Formula, Symmetry, Method, Real part of the dielectric function at 633 nm, Im(ε) at 633 nm
chalcopyrite TlCuS2, I-42d, DFT-r2SCAN, 3.4, 8.4
Ca2Pd2Zn, C2/c, DFT-r2SCAN, -7.1, 13
Ca5Rh3, P63/mcm, DFT-r2SCAN, -2.7, 13
ScRuPdSn, F-43m, DFT-r2SCAN, 4.1, 14
Sc6AlBi2, P-62m, DFT-r2SCAN, 1.1, 17
CaPdAl2, Cmcm, DFT-r2SCAN, -2.9, 12
VRhAl5, P4/mmm, DFT-r2SCAN, 3.1, 18
YSc5Se6, C2/m, DFT-r2SCAN, -3.9, 2.5
LaMg6Cu2, P4/mmm, DFT-r2SCAN, -20, 19
HfTaNb4, C2/m, DFT-r2SCAN, -5.8, 13
Au4GeBi5, C2/m, r2SCAN+rVV10, -19, 22
ordered ScSe0.8S0.2, Immm, DFT-r2SCAN, -4.4, 3.0
Ir2WAl, P4/mmm, DFT-r2SCAN, 16, 22
Zr2Mo2C3, C2/m, DFT-r2SCAN, 9.0, 20
YMg3Pt12, P4/mmm, DFT-r2SCAN, 1.9, 24
Hf2NiIr, P21/m, DFT-r2SCAN, -2.2, 21
YZn2In2, I4/mmm, DFT-r2SCAN, 4.0, 29
Ba2Ga5Al3, P-4m2, DFT-r2SCAN, 3.2, 29
Zr3Cu4Zn4, Immm, DFT-r2SCAN, -9.4, 20
Sc4O, Pm-3m, DFT-r2SCAN, -1.3, 16
Y2Ni2Cu, C2/c, DFT-r2SCAN, -2.5, 19
Y3Pd7Si4, C2/m, DFT-r2SCAN, -0.71, 16
SrPd9Ge2, I41/amd, DFT-r2SCAN, -5.6, 21
Nb4Zn2C, Fd-3m, DFT-r2SCAN, -1.0, 27
Y2Cu7In3, P2/m, DFT-r2SCAN, -5.4, 9.2
Y4SbTe7, P-4m2, r2SCAN+rVV10, 5.7, 4.5
CaNiSn, Pnma, DFT-r2SCAN, 0.66, 9.8
Ca2Cu4GeSi, P-3m1, DFT-r2SCAN, -6.7, 12
Zr2Be2Zn, Cmmm, DFT-r2SCAN, -2.7, 21
LaCu9Al4, I4/mcm, DFT-r2SCAN, -6.6, 16
BaPd2P4, I4/mmm, DFT-r2SCAN, 4.1, 12
Ti2Rh, I4/mmm, DFT-r2SCAN, 6.5, 36